| formula | space group | system | functional | remark | result |
|---|---|---|---|---|---|
| ScTeS | Cmcm, orthorhombic | I_Te center, 1 in 12 | DFT (PBEsol) | - | substitution energy -0.2 eV |
| PtAu3 | P-6m2 | (11-20) surface, 7.0 Å film | r2SCAN meta-GGA | doubtful | density of states within about 0.2 eV of the Fermi level 0.461 states/eV per atom |
| Zr2TiZn3 | - | (101) surface slab, about 12 Å thick ({310} on the underlying cubic axes) | HSE06 hybrid DFT | - | density of states within about 0.2 eV of the Fermi level 0.661 states/eV per atom |
| V4AuAsN2 | P-6m2 | (11-20) surface, 7.5 Å film | HSE06 hybrid DFT | - | work function 4.4 eV |
| hexagonal pentatitanium trisilicide | - | Nb_Ti center (15-fold site), 10% Nb | r2SCAN meta-GGA | - | density of states within about 0.4 eV of the Fermi level 0.700 states/eV per atom |
| Hg3Zn5S3Se5 | P3m1 | neutral S vacancy (site 3 of 3), 48-atom cell, from the pure elements | r2SCAN meta-GGA | - | formation energy 1.8 eV |
| MoCrAs3P | Cm, monoclinic | - | r2SCAN+rVV10 | - | density of states within about 0.4 eV of the Fermi level 0.364 states/eV per atom; energy of mixing from MoCrAs4 and MoCrP4 in the Cm structure -3.105 meV/atom |
| Hf3FeRh2 | P4/mmm, tetragonal | Ni_Rh center, 1 in 8 | DFT (PBEsol) | doubtful | net spin moment of the cell 1.912 μB |